Simulation summary

We ran PBEsol on HSE06 geometries on Hg_{Ti} in rutile (TiO₂) (charge -1, spin 1/2, about Ci symmetry, nucleus: O with 3 Ti at 1.95 to 1.96 Å, 4.55 Å from the atom with the most spin, mean of 2 alike) (remark: this charge is never the stable one) and found that its isotropic hyperfine parameter a for ¹⁷O is -2.25 MHz, its axial component of the ¹⁷O hyperfine tensor, (A∥ − A_iso)/2 is -0.85 MHz, its eQV_zz/h at the ¹⁷O nucleus is 0.89 MHz and its spin density integrated over the atom's Voronoi cell is 0.006 electrons.
We ran LAK on r2SCAN geometries on an O atom (bonded to 3 In and 1 Ga; 3.63 Å from the defect) at interstitial H (charge -1; as H on metal; nearest metals Zn at 1.6 Å, Ga at 1.7 Å, Zn at 3.0 Å, Ga at 3.2 Å and In at 3.3 Å) in amorphous InGaZnO4 (cooled at 3 K/ps) (remark: such values missed their lab check; a learned potential made the glass; usually not the lowest form at this charge) and found that its nuclear quadrupole coupling constant C_Q of ¹⁷O is 3.59 MHz.
We ran LAK with a full core hole on r2SCAN geometries on the mean spectrum of 8 random O atoms in In-Ga-Zn oxide (amorphous, 2:1:3 metal atomic ratio) (pristine, quenched model 2, 1 eV broadening, energies calibrated against the measured ZnO peak) (remark: not checked against measurements; a learned potential made the glass) and found that its X-ray absorption cross section at the single peak of the oxygen K edge is 0.99 Mb.
When a Zn atom (bonded to 3 O and 1 H; to 4 O without the defect; 1.76 Å from the defect) at an O vacancy holding two H (charge +2; as one H on metal and a hydroxyl; the missing O was bonded to 2 In and 2 Zn; nearest metals Zn at 1.9 Å, Zn at 1.9 Å, In at 2.6 Å, In at 2.9 Å and Zn at 3.3 Å) in amorphous ternary oxide containing indium and zinc in a mole ratio of 1 to 5 is calculated with r2SCAN (remark: such values missed their lab check; a learned potential made the glass), the C_Q (e²qQ/h) of ⁶⁷Zn is 22.1 MHz and the electric field gradient asymmetry parameter is 0.51.
When Zn_{Si} in diamond cubic Si is calculated with DD-RSH-CAM (remark: this charge state isn't settled), the nearest-neighbor Zn-Si distance (charge state +1) is 2.37 Å and the Δr(Zn) from the lattice site, q = +1 is 0.09 Å.
When the reaction Si2Cl6* → 2 SiCl3* on Ni/Si-terminated NiSi(111) precovered with 1.9 (EtCp) per nm² (1.54 nm² of surface per periodic cell) is calculated with optB88-vdW//rev-vdW-DF2 (remark: the same calculation in rev-vdW-DF2 missed its lab check on clean surfaces' barriers; a lower path, on which other bonds change too, may exist; no saddle, and the path may rise further), the maximum energy along the proposed reaction path, relative to the adsorbed reactant is 1.09 eV and the E_max(proposed path) − E(gas-phase reactant) is 0.25 eV.
We ran r2SCAN on GaN with dual cation substitution by Zn (16.7%) and Hf (16.7%) in the layered-hexagonal (h-BN-type) phase, layers held planar (film constrained in plane to the (0001) net of the wurtzite phase, equibiaxial strain -2%, alloy modeled by one Ga₃₂Zn₈Hf₈N₄₈ SQS) (remark: not checked against measurements) and found that its unit-cell parameter a is 3.200 Å and its c lattice parameter is 5.333 Å.
We ran optB88-vdW//rev-vdW-DF2 on the elementary step COOH(ad) → CO(ad) + OH(ad) on HfSi(210) terminated by Si atoms (axis order b < c < a) (remark: the same calculation in rev-vdW-DF2 missed its lab check) and found that its transition-state energy relative to the adsorbed reactant is 0.18 eV.
We ran PBE0-D3(BJ)//ωB97X-D3(BJ) on the vapour-phase ligand metathesis Pt(CH₃)₂(1,5-C8H12) + Al(CH₃)₂Cl → Pt(CH₃)Cl(1,5-C8H12) + Al(CH₃)₃ (cod: 1,5-cyclooctadiene) (remark: not checked against measurements; the saddle lies below the separated products; part of the path wasn't followed, so the barrier may be higher) and found that its ΔH‡(298 K) from separated reactants on the singlet surface is -2.4 kJ/mol.
We ran HSE06 on an As vacancy near the interface of Al2O3 on cation-terminated In0.5Ga0.5As(001) (2.0 Å into the In0.5Ga0.5As from interface 1, the upper cation-terminated (001) face of In0.5Ga0.5As against Al2O3, at a site bonded to 2 Ga + 2 In) (remark: one site in one model) and found that its net spin magnetic moment in charge state -3 is 0.00 μ_B and its minimum cross-vacancy Ga-In distance, q = -3 is 2.70 Å.
When wurtzite Zn0.67Mg0.33O with Se on 2.08% of the anion sites (stress-free, one quasi-random Zn32Mg16O47Se cell, uniform polarization reversal through the layered hexagonal structure) is calculated with LDA (remark: not checked against measurements), the polarisation switching barrier is 71.8 meV per formula unit, the energy of the switched state relative to the initial state, with the dopant sites unchanged is 8.2 meV per formula unit and the spontaneous polarization Ps (half the switched charge along c) is 82.8 μC/cm².
We ran r2SCAN on HSE06 geometries on the Li_{Al}-V_{N} associate in wurtzite AlN (charge 0, spin 1/2, about Cs symmetry, nucleus: N with 4 Al at 1.85 to 1.91 Å, 1.85 Å from the atom with the most spin, mean of 2 alike, the lower in isotropic coupling's size of 2 such) (remark: in a test radical the isotropic part was over 25% off the all-electron value) and found that its ¹⁴N isotropic hyperfine coupling constant is 6.25 MHz and its ¹⁴N anisotropic hyperfine constant b (A∥ = a + 2b) is 1.61 MHz.